First-principles data

## Cu$_{5}$Ni$_{2}$Al [No. 12], at 5 GPa
DFT-r2SCAN results
calculated band gap: 0.00 eV

## VFeSc$_{2}$O$_{6}$ [No. 146], biaxial ε$_{∥}$ = -1.6%, (0001) plane
rMS-RPBEl results
near-Fermi-level density of states (DOS, window half-width ≈ 0.2 eV): 0.730 states/eV per atom
spin polarization P close to the Fermi level: -19.79 %
largest atomic spin magnetic moment: 2.543 μB

## Pb$_{3}$Pd$_{2}$Hf$_{3}$ [No. 189]
PET-MAD-S 1.6 (machine-learned potential) results
remark: without LO-TO splitting
highest phonon wavenumber at q = 0 (without LO–TO splitting): 146 cm^-1

## VNiO$_{4}$ [No. 13]
r2SCAN-L results
near-Fermi-level density of states (DOS, window half-width ≈ 0.4 eV): 0.330 states/eV per atom
spin polarization P close to the Fermi level: 74.79 %
largest atomic spin magnetic moment: 0.807 μB

## AlPt$_{6}$Cr [No. 123]
MACE-MPA-0 (machine-learned potential) results
second-order elastic constant C$_{44}$: 114.1 GPa
Poisson's ratio (Voigt–Reuss–Hill average): 0.328
speed of sound (longitudinal, polycrystalline): 4.542 km s⁻¹
aggregate shear-wave velocity V$_{S}$: 2.299 km s⁻¹
Debye temperature Θ$_{D}$ from the average sound velocity: 310.4 K

## GaIn$_{2}$BP$_{4}$ [No. 1]
PET-OMat-S+D3(BJ) (machine-learned potential) results
atomic volume: 20.0 Å^3/atom

## InCrTe$_{4}$ [No. 10], [010] axis strained uniaxially by -4.5%
SevenNet-l3i5 (machine-learned potential) results
E$_{strained}$ − E$_{unstrained}$: 6.194 meV per atom
uniaxial stress σ (positive in tension): -1.485 GPa

## HgLi$_{2}$Br$_{4}$ [No. 42]
DFT-HSE06 results
atomic volume: 30.3 Å^3/atom

## BaSbAs [P21/m], +0.5% uniaxial strain along [001]
DFT-r2SCAN results
longest Sb bond length in the first coordination shell: 2.904 Å
mean lateral strain ε$_{lat}$: -0.131 %

## CaCu4As2 [R-3m]
DFT (LDA) results
near-Fermi-level density of states (DOS, window half-width ≈ 0.2 eV): 0.200 states/eV per atom

## MgBe$_{2}$BaB$_{2}$O$_{6}$F$_{2}$ [No. 147]
DFT-r2SCAN results
average electron effective mass: 0.53 m0

## W$_{3}$NbSe$_{7}$Te [No. 156], [1$\bar{1}$00] axis strained uniaxially by -1.5%
r2SCAN+D3(BJ) results
calculated band gap: 0.00 eV

## GeH$_{3}$F$_{2}$NOS [No. 2], at 0.5 GPa
r2SCAN+rVV10+SOC results
remark: doubtful
m$_{h}$* (harmonic average over directions): 4.272 m0

## CrLi$_{2}$NaO$_{4}$ [No. 121], at 10 GPa
SCAN results
calculated band gap: 0.00 eV

## Ba$_{5}$As$_{2}$OTe [No. 123]
MACE-MPA-0 (machine-learned potential) results
remark: without LO-TO splitting
highest phonon wavenumber at q = 0 (without LO–TO splitting): 243 cm^-1

## MoCr$_{4}$N$_{3}$ [No. 194]
mBEEF results
near-Fermi-level density of states (DOS, window half-width ≈ 0.4 eV): 0.490 states/eV per atom
largest atomic spin magnetic moment: 2.713 μB

## Mg$_{4}$Ge$_{3}$Se$_{5}$Te$_{2}$ [No. 160], biaxial ε$_{∥}$ = -1%, (0001) plane
DFT-HSE06 results
calculated smallest direct gap: 1.467 eV
E$_{strained}$ − E$_{unstrained}$: 1.744 meV per atom
avg. in-plane stress (+ = tension): -1.220 GPa

## TiSOCl$_{6}$ [No. 2], biaxial ε$_{∥}$ = -3%, (001) plane
rev-vdW-DF2 results
remark: doubtful
m$_{h}$* (harmonic average over directions): 2.379 m0

## MnNi3Al2 [P-3m1]
DFT-r2SCAN results
E$_{f}$: -0.57 eV per atom

## AlAg$_{2}$AuSc$_{4}$ [No. 166]
DFT-r2SCAN results
E$_{f}$: -0.51 eV per atom

## Zn6SnSiNF [F-43m]
DFT-PBEsol results
E$_{f}$: 0.16 eV per atom

## GaInLi$_{2}$Y$_{4}$ [No. 166], fixed Y$_{4}$Ag$_{2}$InGa cell
MS0 results
near-Fermi-level density of states (DOS, window half-width ≈ 0.2 eV): 0.699 states/eV per atom

## CoNiK$_{2}$H$_{6}$ [No. 164]
DFT-r2SCAN results
net magnetization: 0.10 μB/atom

## Hg$_{3}$TeSe$_{2}$ [No. 36]
Stillinger-Weber (force field) results
atomic volume: 29.9 Å^3/atom

## hcp Fe [No. 194]
SevenNet-0 (machine-learned potential) results
arithmetic mean of the Voigt and Reuss shear moduli: 69.59 GPa
VRH-averaged elastic modulus E: 183.9 GPa
second-order elastic constant C$_{11}$: 251.0 GPa
second-order elastic constant C$_{12}$: 163.6 GPa
second-order elastic constant C$_{13}$: 105.0 GPa
second-order elastic constant C$_{33}$: 298.1 GPa
measured: Fe (Im-3m): shear modulus = 81.4 GPa (polycrystal, 293 K, soft), Young's modulus = 207 GPa (ingot iron)

## Ba6SSe3Te2 [C2/m], -0.8% biaxial strain in the (100) plane
DFT-r2SCAN results
atomic volume: 38.0 Å^3/atom

## Ni$_{3}$Si [No. 221], biaxial ε$_{∥}$ = +2%, (110) plane
DFT (LDA) results
near-Fermi-level density of states (DOS, window half-width ≈ 0.2 eV): 0.542 states/eV per atom
avg. Fermi velocity v$_{F}$: 1.510 10⁵ m/s
E$_{strained}$ − E$_{unstrained}$: 11.66 meV per atom
avg. in-plane stress (+ = tension): 9.057 GPa

## Al$_{3}$B$_{4}$N$_{7}$ [No. 160], [11$\bar{2}$0] axis strained uniaxially by -1%
DFT-PBEsol results
calculated band gap: 2.79 eV

## C$_{4}$Te$_{6}$ [No. 14], at 8 GPa
rVV10 results
a: 6.029 Å
lattice parameter b: 7.068 Å
lattice parameter c: 10.75 Å
ρ: 6.262 g/cc
relative volume change: -21.19 %

## L12 Pd$_{3}$V
TPSS results
remark: doubtful
avg. Fermi velocity v$_{F}$: 2.234 10⁵ m/s

## Pt$_{3}$Fe$_{8}$Pd [No. 10]
DFT-PBEsol results
wavenumber of the lowest-lying optical phonon at the Brillouin zone centre (negative if imaginary): 59.94 cm^-1

## AuCuSc$_{3}$ [No. 10]
DFT-PBEsol results
E$_{f}$: -0.34 eV per atom